Calculated properties

EAM (force field) gives the Co-Pt compound Co<sub>3</sub>Pt<sub>2</sub> [P-3m1, no. 164] (-0.75% (0001) biaxial strain) an E<sub>strained</sub> − E<sub>unstrained</sub> of 1.517 meV/atom and an average in-plane stress (tensile positive) of -2.502 GPa.
PBEsol+DMFT gives NaSr<sub>2</sub>Fe<sub>2</sub>N<sub>3</sub> (sodium strontium iron nitride) [C2/c, no. 15] (-1.5% uniaxial deformation along [100]) a maximum long-time d-shell magnetic moment in the paramagnetic phase of 2.477 Bohr magnetons and a largest instantaneous d-shell moment m<sub>inst</sub> of 2.772 Bohr magnetons.
HSE06 predicts that the Ta-Cu-Ga compound TaCuGa<sub>2</sub> [P4/mmm, no. 123] has an average volume per atom of 14.7 A^3/atom.
WC gives In<sub>6</sub>AlGaAs<sub>8</sub> (indium aluminum gallium arsenide) [Amm2, no. 38] (remark: doubtful: it includes the strain energy of another functional's geometry) a formation enthalpy of -0.25 eV per atom.
LDA predicts that BaMgNi<sub>5</sub>P<sub>2</sub> (barium magnesium nickel phosphide) [P4/mmm, no. 123] (+1% uniaxial deformation along [110]) has a density of electronic states g(E) within roughly 0.2 eV on either side of the Fermi level of 0.668 states/eV per atom.
r2SCAN+D3(BJ) predicts that ZrSn<sub>2</sub>S<sub>6</sub> (zirconium tin sulfide) [P-31c, no. 163] has an average volume per atom of 23.2 A^3/atom.
LDA gives TiCoGeSi [Pmn2<sub>1</sub>, no. 31] a density of electronic states g(E) within roughly 0.2 eV on either side of the Fermi level of 0.554 states/eV per atom.
MACE-MPA-0 (machine-learned potential) gives Sc<sub>4</sub>AsTe<sub>2</sub>Se [I4/mmm, no. 139] a shear modulus (VRH average) of 34.47 GPa, a Hill-averaged Young's modulus of 87.95 GPa, a single-crystal elastic constant C11 of 163.5 GPa, a single-crystal elastic constant C12 of 21.66 GPa, a single-crystal elastic constant C13 of 28.16 GPa and a single-crystal elastic constant C33 of 112.6 GPa.
TPSS gives CaMgPH [R-3m, no. 166] ((0001) biaxial strain, ε<sub>∥</sub> = +2%, ε<sub>⊥</sub> = 0) a hole effective mass (harmonic mean over directions) of 0.473 m0, an E<sub>strained</sub> − E<sub>unstrained</sub> of 6.014 meV/atom and an average in-plane stress (tensile positive) of 2.647 GPa.
PET-OMat-S (machine-learned potential) predicts that the Mo-Cr compound Mo<sub>3</sub>Cr<sub>5</sub> [P4/mmm, no. 123] has an average volume per atom of 13.2 A^3/atom.
GGA-PBEsol predicts that Cd<sub>5</sub>ZnS<sub>4</sub>Te<sub>2</sub> [P3m1, no. 156] has a frequency of the lowest Γ-point optical mode (negative values denote imaginary frequencies) of 20.53 cm^-1.
HSE06+D3(BJ) gives BaSbS<sub>2</sub>F [P2<sub>1</sub>/c, no. 14] a theoretical band gap of 2.61 eV.
GGA-PBEsol predicts that NaAgC<sub>2</sub> (sodium silver carbide) [P4<sub>2</sub>/mmc, no. 131] has an average volume per atom of 21.2 A^3/atom.
LDA (VWN) gives the Ir-Co-Ni-Al compound Ir<sub>2</sub>CoNiAl<sub>4</sub> [P4mm, no. 99] a theoretical band gap of 0.00 eV.
BLYP gives Zr<sub>2</sub>MoSb (zirconium molybdenum antimonide) [P4/mmm, no. 123] (remark: doubtful: it includes the strain energy of another functional's geometry) a formation enthalpy of -0.21 eV per atom.
r2SCAN+rVV10 predicts that Os<sub>2</sub>As<sub>2</sub>TeSe [P-1, no. 2] has a hole effective mass (harmonic mean over directions) of 0.592 m0.
GGA-PBEsol predicts that PbLaAlS4 [P21/m] (on the lattice of BaLaAlS4) (remark: doubtful) has an electron effective mass of 0.69 m0.
mBEEF gives HfTi5Si4 [P4/m] a formation enthalpy of -0.71 eV per atom.
LDA gives Ru<sub>3</sub>ZnSi<sub>2</sub> (ruthenium zinc silicide) [P4/mmm, no. 123] a theoretical band gap of 0.00 eV.
HSE06 predicts that Hf2FeNi9 [P4/mmm] has a theoretical band gap of 0.00 eV.
HSE06 predicts that Al5As4Sb [R-3m] (remark: doubtful: it includes the strain energy of another functional's geometry) has a formation enthalpy of -0.24 eV per atom.
LAK predicts that C<sub>7</sub>H<sub>8</sub>N<sub>4</sub>Te [P2<sub>1</sub>, no. 4] (-3% (010) biaxial strain) (remark: doubtful) has an electron effective mass of 4.37 m0.
r²SCAN gives NiAs-type ScTe (-0.8% uniaxial deformation along [11-20]) (remark: doubtful) a mean magnitude of the group velocity on the Fermi surface of 3.040 10⁵ m/s.
HSE06+D3 predicts that C<sub>10</sub>H<sub>10</sub>O<sub>4</sub>Te<sub>2</sub> [P-1, no. 2] (at 1 GPa) has an average volume per atom of 10.8 A^3/atom.
PET-OMat-S (machine-learned potential) gives LaB<sub>6</sub> (lanthanum boride) [Pm-3m, no. 221] a bulk modulus B of 172 GPa. As measured, it has a bulk modulus of 164 GPa (CaB6 type).
BLYP gives the Hf-Cu-In compound HfCuIn [P-62m, no. 189] (+0.5% (0001) biaxial strain) a theoretical band gap of 0.00 eV.
HSE06 gives Hg<sub>2</sub>Zn<sub>3</sub>S<sub>5</sub> (mercury zinc sulfide) [R3m, no. 160] (-2% uniaxial deformation along [1-100]) an average volume per atom of 22.1 A^3/atom.
r²SCAN predicts that Cu<sub>2</sub>CdGeS<sub>2</sub>Te<sub>2</sub> [C2, no. 5] has a ρ of 5.440 g/cm^3 and a mean nearest-neighbour (NN) spacing of 2.410 Å.
v2-sregTM predicts that CsMg2Cd2As3 [P4mm] (remark: doubtful) has an electron effective mass of 0.36 m0.
SevenNet-0 (machine-learned potential) predicts that Ni<sub>6</sub>Se (nickel selenide) [R-3m, no. 166] has a single-crystal elastic constant C11 of 273.8 GPa, a single-crystal elastic constant C12 of 177.6 GPa, a single-crystal elastic constant C13 of 136.7 GPa, a single-crystal elastic constant C33 of 240.6 GPa and a single-crystal elastic constant C44 of 22.26 GPa.
rSCAN gives the Ti-W-Al compound Ti<sub>2</sub>WAl<sub>2</sub> [C2/m, no. 12] (-2.4% (001) biaxial strain) a density of electronic states g(E) within roughly 0.2 eV on either side of the Fermi level of 0.593 states/eV per atom.
SevenNet-0 (machine-learned potential) predicts that Ca<sub>4</sub>V<sub>3</sub>O<sub>10</sub> (calcium vanadium oxide) [I4/mmm, no. 139] has a bulk modulus B of 138 GPa.